1. β-Si3N4 (#176), Sb_Si, charge 0, spin 1/2, about Cs symmetry, nucleus: Si with 4 N at 1.70 to 1.73 Å, 3.23 Å from the atom with the most spin: DD-PBE0 on HSE06 geometries (remark: this charge is never the stable one) N↑ − N↓ in the atom's Voronoi cell 0.006 electrons
2. hexagonal GaN, F_i-P_N complex, charge 0, spin 1/2, about Cs symmetry, nucleus: F with 1 P at 2.07 Å, 3 Ga at 2.08 to 2.11 Å and 2 N at 2.36 Å, part of the defect, 2.07 Å from the atom with the most spin: PBEsol on HSE06 geometries (remark: this charge is never the stable one) N↑ − N↓ in the atom's Voronoi cell 0.128 electrons
3. monoclinic ZrO2 (#14), Va_O-Cl_O complex, charge -2, spin 1/2, on the O site with 4 Zr at a mean 2.21 Å and the O site with 3 Zr at a mean 2.09 Å, about C1 symmetry, nucleus: Zr with 6 O at 2.08 to 2.28 Å, 3.28 Å from the atom with the most spin: r2SCAN on HSE06 geometries N↑ − N↓ in the atom's Voronoi cell 0.090 electrons
4. 4H-SiC (#186), O_i-As_Si complex, 4H polytype, charge 0, spin 1/2, on the quasi-cubic site of Si, about C1 symmetry, nucleus: C with 4 Si at 1.86 to 1.88 Å, 1.86 Å from the atom with the most spin: DD-PBE0 on HSE06 geometries (remark: this charge is never the stable one; probably depends on the cell's size) N↑ − N↓ in the atom's Voronoi cell 0.025 electrons
5. diamond cubic Si (Fd-3m), Zn on Si's site next to interstitial Cu, charge +1, spin 1, about C3v symmetry, nucleus: Si with 1 Zn at 2.27 Å and 3 Si at 2.33 Å, 4.11 Å from the atom with the most spin: DD-PBE0 on HSE06 geometries (remark: the ground state is unsure; probably depends on the cell's size) N↑ − N↓ in the atom's Voronoi cell 0.015 electrons
6. hexagonal La2O3 (#164), C_La, charge +3, spin 1, about C1 symmetry, nucleus: C with 3 O at 1.28 to 1.31 Å and 2 La at 3.10 to 3.21 Å, part of the defect, 3.82 Å from the atom with the most spin: r2SCAN on HSE06 geometries (remark: a lower, rearranged state exists; not fully relaxed) N↑ − N↓ in the atom's Voronoi cell -0.003 electrons
7. o-HfO2 (#29), N_O, charge 0, spin 1/2, on the O site with 3 Hf at a mean 2.10 Å, about C1 symmetry, nucleus: Hf with 6 O at 2.04 to 2.27 Å and 1 N at 2.18 Å, 2.18 Å from the atom with the most spin: r2SCAN on HSE06 geometries (remark: the electron may be partly the host's own) N↑ − N↓ in the atom's Voronoi cell -0.007 electrons
8. sinoite (Si2N2O), Va_N-B_Si complex, charge -1, spin 1/2, about C1 symmetry, nucleus: Si with 1 O at 1.68 Å, 2 N at 1.81 to 1.83 Å and 1 Si at 2.48 Å, 2.92 Å from the atom with the most spin: DD-PBE0 on HSE06 geometries (remark: this charge is never the stable one) N↑ − N↓ in the atom's Voronoi cell 0.239 electrons
9. ZnGaInO4 (#10), F_i-Si_Ga complex, Ga and Zn ordered in rows, charge +1, spin 1/2, about C1 symmetry, nucleus: F with 1 Ga at 1.84 Å and 1 Zn at 1.95 Å, part of the defect, 2.29 Å from the atom with the most spin: PBEsol on HSE06 geometries (remark: a lower, rearranged state exists) N↑ − N↓ in the atom's Voronoi cell 0.043 electrons
10. rutile SnO2 (#136), Ga_Sn, charge 0, spin 1/2, about C2v symmetry, nucleus: Sn with 6 O at 2.02 to 2.19 Å, 2.19 Å from the atom with the most spin, mean of 2 alike: r2SCAN on HSE06 geometries N↑ − N↓ in the atom's Voronoi cell -0.007 electrons
11. C (#227), Al_C, charge 0, spin 1/2, about C3v symmetry, nucleus: C with 4 C at 1.54 Å, 2.73 Å from the atom with the most spin, mean of 3 alike: r2SCAN on HSE06 geometries N↑ − N↓ in the atom's Voronoi cell 0.000 electrons
12. zinc-blende SiGe (F-43m), Cu on Si's site, an ordered alloy, charge -2, spin 1/2, about Cs symmetry, nucleus: Si with 4 Ge at 2.40 to 2.41 Å, 6.12 Å from the atom with the most spin, mean of 2 alike: r2SCAN on HSE06 geometries N↑ − N↓ in the atom's Voronoi cell 0.013 electrons
13. diamond-cubic Ge (Fd-3m), vacancy of Ge, at the measured lattice, charge -3, spin 1/2, about C1 symmetry, nucleus: Ge with 4 Ge at 2.46 to 2.54 Å, 5.57 Å from the atom with the most spin: HSE06 (remark: probably depends on the cell's size; sensitive to the k-mesh) N↑ − N↓ in the atom's Voronoi cell 0.065 electrons, atomic s spin population ρs (PAW sphere) 0.007 electrons, site-projected net spin of p character (PAW sphere) 0.031 electrons, d-projected spin magnetization within the atom's PAW sphere 0.001 electrons
14. wurtzite AlN (P63mc), vacancy of N, charge +2, spin 1/2, about C3v symmetry, nucleus: Al with 4 N at 1.87 to 1.92 Å, 2.97 Å from the atom with the most spin, mean of 6 alike: DD-PBE0 on HSE06 geometries N↑ − N↓ in the atom's Voronoi cell 0.003 electrons
15. α-quartz SiO2 (P3221), Mg on Si's site next to interstitial F, charge -2, spin 1/2, about C1 symmetry, nucleus: Si with 4 O at 1.64 to 1.69 Å and 1 F at 1.77 Å, 1.67 Å from the atom with the most spin: PBEsol on HSE06 geometries N↑ − N↓ in the atom's Voronoi cell -0.014 electrons
16. hafnon (HfSiO4), Va_Hf, charge +1, spin 1/2, about C1 symmetry, nucleus: Hf with 8 O at 2.09 to 2.28 Å, 4.56 Å from the atom with the most spin: PBEsol on HSE06 geometries (remark: the state is in doubt) N↑ − N↓ in the atom's Voronoi cell -0.001 electrons